Simulation summary

alpha-GeTe(0001) slab [R3m, #160]; r2SCAN (remark: may be polar); E_surf 0.25 J m-2
Ti2Sn3O10(010) slab [Cmm2, #35]; r2SCAN; E_surf 0.94 J m-2
Ca3Pd4As4(112) slab [Pmmm, #47]; r2SCAN; E_surf 0.83 J m-2
NbAuAl2(102) slab [P4/mmm, #123]; r2SCAN; E_surf 1.15 J m-2
Ti2Cr2C3(10-17) slab [R-3m, #166], nonmagnetic calculation; r2SCAN; E_surf 1.61 J m-2
Sc6GeS3(20-1) slab [P2_1/m, #11]; r2SCAN; E_surf 0.97 J m-2
Mo5Mn6Si8(100) slab [Pnma, #62]; r2SCAN; E_surf 2.11 J m-2
ordered YW0.0625Mo0.9375O3(10-1) slab [P-1, #2]; r2SCAN+U; E_surf 1.62 J m-2
Ag2HgGeTeSe3(011) slab [P1, #1]; r2SCAN; E_surf 0.24 J m-2
Pd7InGe2 [I4/mmm], (102) surface; r2SCAN; E_surf 1.33 J m-2
RhAl31Bi16Sb16(11-1) slab [C2, #5]; r2SCAN+rVV10; E_surf 0.66 J m-2
stannite-type Cu2ZnGeTe4(102) slab; r2SCAN; E_surf 0.39 J m-2